| Crystal | Symmetry | Case | Theory | Calculated band gap [eV] |
|---|---|---|---|---|
| Ga3Al2P4Sb | Imm2 | (100) surface, 7.9 Å film | GGA-PBEsol | 0.51 |